Within DFT-PBEsol, the V$_{F}$ (q = 0) defect (next to 1 Ga) in GaCrAg$_{2}$F$_{8}$ (Cmmm) (24-atom host supercell, chemical potentials taken from the elemental phases) is found to have a formation energy of 4.45 eV.
Within DFT-PBEsol, Hf3ZrFe4Cu2 (P1) is found to have an average volume per atom of 14.8 Å3/atom.
CsCdZn3As3 (Pmm2) was studied in hybrid DFT (HSE06), where its calculated largest energy gap near the Fermi level equals 0.638 eV and its calculated energy separation between the highest filled and lowest empty states equals 0.638 eV.
Within hybrid DFT (HSE06), TiSi$_{4}$C$_{5}$ (Imm2) is found to have a calculated largest energy gap near the Fermi level of 2.063 eV and a calculated energy separation between the highest filled and lowest empty states of 2.063 eV.